SnIn7Sb6As2 in Cm, well-separated dopants | GGA-PBE (remark: doubtful) | binding energy E_b of the defect pair (negative for attraction): 0.432 eV
In7Sb7S7P2Te12 in P1, middle dopant–dopant configuration | r2SCAN+D4+SOC (remark: doubtful: it includes the strain energy of another functional's geometry) | binding energy E_b of the defect pair (negative for attraction): 0.615 eV